Simulation summary

The band of the wag of CH2 bonded to N and Ru (mixed with the rock of CH3 bonded to N; one mode per cell) at the reacting site after the step NMe2* → MeN=CH2* + H* (earlier: NMe2 is adsorbed alone) on pristine Ru(0001) slab (1.0 nm² cell) was studied in PBEsol (remark: not checked against measurements; the product may have lower forms), where its infrared intensity (per cell, field normal to the surface) equals 0.2 km/mol.

The band of the C-O stretch of O bonded to C and Hf (mixed with the rock of CH3 bonded to C; the higher in wavenumber of 2 such; one mode per cell) at the reacting site after the step O-HfCl3* + iPrOH → O-HfCl2(OiPr)* + HCl (earlier: HfCl4 binds at O-H and loses Cl as HCl) on α-cristobalite SiO₂(101) with a single-silanol density of 4.9 nm⁻² (1.6 nm² cell) was studied in rev-vdW-DF2 (remark: not checked against measurements; the product may have lower forms), where its infrared intensity (per cell, field normal to the surface) equals 9.9 km/mol.

The band of the Ge-Si stretch of SiH bonded to two Cl and Ge (one mode per cell) at the reacting site after the step SiHCl3(g) → SiHCl2* + Cl* (at two bonded surface atoms (bare Ge and bare Ge)) on otherwise H-terminated Si(110) (1.3 nm² cell) was studied in PBEsol (remark: not checked against measurements; the product may have lower forms), where its infrared intensity (per cell, field normal to the surface) equals 0.0 km/mol.

The band of the rock of CH3 bonded to three Mo (mixed with the symmetric Mo-C stretch of CH3 bonded to three Mo; the lower in wavenumber of 2 such; one mode per cell) at the reacting site after the step NMe2* → NMe* + CH3* (earlier: NMe2 is adsorbed alone) on pristine Mo(110) slab (1.1 nm² cell) was studied in r2SCAN+rVV10 (remark: not checked against measurements; the product may have lower forms), where its infrared intensity (per cell, field normal to the surface) equals 0.0 km/mol.

Within PBEsol, the band of the Al-Cl stretch of Cl bonded to Al (one mode per cell) at the reacting site after the step HfCl4 → HfCl3* + Cl* on bare Al(111) (1.1 nm² cell) (remark: not checked against measurements; the product may have lower forms) is found to have an infrared intensity (per cell, field normal to the surface) of 10 km/mol.

Within rev-vdW-DF2, the band of the O-H stretch of hydrogen-bonded OH bonded to two Al and Ru (the lower in wavenumber of 2 such; one mode per cell) at the reacting site after the step O-H* + Ru(EtCp)2 → O-Ru(EtCp)* + EtCpH on hydroxylated α-Al2O3(0001), with 15.3 bridging OH per nm² (1.4 nm² cell) (remark: not checked against measurements; the product may have lower forms) is found to have an infrared intensity (per cell, field normal to the surface) of 9.7 km/mol.

The band of the skeletal bend at Hf bonded to six O (mixed with the In-O stretch of O bonded to two Hf and In; symmetric Hf-O stretch of O bonded to two Hf and In; one mode per cell) at the reacting site after the step O-H* + InMe3 → O-InMe2* + CH4 on hydroxylated monoclinic HfO₂(1̄11) with terminal and bridging OH densities of 2.3 and 2.3 nm⁻² respectively (1.3 nm² cell) was studied in PBEsol (remark: not checked against measurements; another conformer than in r2SCAN+rVV10; noisy force constants; the product may have lower forms; rough, from few k-points), where its infrared intensity (per cell, summed over both in-plane directions) equals 59 km/mol.

Within PBEsol, the band of the C-H stretch of CH3 bonded to N (the 3rd highest in wavenumber of 3 such; one mode per cell) at the reacting site after the step O-H* + Hf(NMe2)4 → O-Hf(NMe2)3* + HNMe2 on saturated AlN(101̄0) with one Al–OH bond per topmost Al and one N–H bond per topmost N (0.9 nm² cell) (remark: not checked against measurements; the product may have lower forms; rough, from few k-points) is found to have an infrared intensity (per cell, summed over both in-plane directions) of 73 km/mol.

The band of the antisymmetric N-H stretch of NH2 bonded to Hf (the higher in wavenumber of 2 such; one mode per cell) at the reacting site after the step N-HfCl2(NH2)* + NH3 → N-HfCl(NH2)2* + HCl (earlier: HfCl4 binds at N-H and loses Cl as HCl, then NH3 replaces the grafted group's Cl with NH2, releasing HCl) on (0001) face of beta-Si₃N₄ carrying 6.0 NH₂ sites and 6.0 NH sites per nm² (1.5 nm² cell) was studied in rev-vdW-DF2 (remark: not checked against measurements; the product may have lower forms), where its infrared intensity (per cell, field normal to the surface) equals 0.8 km/mol.

The band of the Ga-O stretch of O bonded to Ga and Mo (mixed with the Mo-O stretch of O bonded to Ga and Mo; the higher in wavenumber of 2 such; one mode per cell) at the reacting site after the step O-H* + O-MoO2Cl* → (O)2MoO2* + HCl (earlier: MoO2Cl2 binds at O-H and loses Cl as HCl) on amorphous InGaZnO₄ with 6.9 OH/nm² (1.2 nm² cell) was studied in rev-vdW-DF2 (remark: not checked against measurements; one small patch, and a learned potential made the glass; the product may have lower forms), where its infrared intensity (per cell, field normal to the surface) equals 4.3 km/mol.

The band of the C-H stretch of CH bonded to two C and two W (mixed with the C-H stretch of CH bonded to two C and W; one mode per cell) at the reacting site after the step aniline → NHPh* + H* (aniline dissociates at a bond to H) on bare W(110) (1.1 nm² cell) was studied in rev-vdW-DF2 (remark: not checked against measurements; the product may have lower forms), where its infrared intensity (per cell, field normal to the surface) equals 0.1 km/mol.

The band of the rock of AsH2 bonded to Si (one mode per cell) at the reacting site after the step AsH3(g) → AsH2* + H* (at the two atoms of one dimer (bare Si and bare Si)) on clean Si0.25Ge0.75(001)-2×1 (2.5 nm² cell) was studied in rev-vdW-DF2 (remark: not checked against measurements; the product may have lower forms), where its infrared intensity (per cell, field normal to the surface) equals 1.7 km/mol.

Within rev-vdW-DF2, the band of the symmetric C-H stretch of CH3 bonded to Ir (one mode per cell) at the reacting site after the step Pt(MeCp)Me3 → Pt(MeCp)Me2* + Me* on bare Ir(111) (1.0 nm² cell) (remark: not checked against measurements; other bonds also changed, which the equation doesn't show; the product may have lower forms) is found to have an infrared intensity (per cell, field normal to the surface) of 3.0 km/mol.

The band of the Mo-O stretch of O bonded to Cu and Mo (one mode per cell) at the reacting site after the step MoO2Cl2 → MoO2Cl* + Cl* on pristine Cu(100) slab (1.0 nm² cell) was studied in r2SCAN+rVV10 (remark: not checked against measurements; the product may have lower forms), where its infrared intensity (per cell, field normal to the surface) equals 4.4 km/mol.

Within PBEsol, the band of the Ge-H stretch of GeH bonded to three Si (one mode per cell) at the reacting site after the step O-H* + MoO2Cl2 → O-MoO2Cl* + HCl on Si₀.₅Ge₀.₅(100), with OH on each dimer's Si and H on its Ge, on alternate sides of the row (1.2 nm² cell) (remark: not checked against measurements; one random arrangement of the alloy; the product may have lower forms; rough, from few k-points) is found to have an infrared intensity (per cell, summed over both in-plane directions) of 33 km/mol.

The band of the bend of SH bonded to Ge and Hf (the lower in wavenumber of 2 such; one mode per cell) at the reacting site after the step S-H* + HfCl4 → S-HfCl3* + HCl on Ge(100)-(2×1) with coadsorbed SH and H (one pair per dimer, all SH along one edge of the dimer row) (1.3 nm² cell) was studied in rev-vdW-DF2 (remark: not checked against measurements; the product may have lower forms), where its infrared intensity (per cell, field normal to the surface) equals 0.1 km/mol.

The band of the S-H stretch of SH bonded to Zn (one mode per cell) at the reacting site before the step S-H* + MoO2Cl2 → S-MoO2Cl* + HCl on zinc-blende ZnS(110) slab bearing two intact H₂S, one SH and one H for every three surface Zn atoms (1.2 nm² cell) was studied in PBEsol (remark: not checked against measurements), where its infrared intensity (per cell, field normal to the surface) equals 0.1 km/mol.